vdW-DF2 gives Cu1 Ga4 Ni2 Y1 (space group R-3m) a density of states within about 0.2 eV of the Fermi level of 0.443 states/eV per atom.
DFT-r2SCAN predicts that the (11-20) surface of Ni2CuAl4 (space group R-3m) (8.1 Å film) has a surface energy of 1.61 J/m².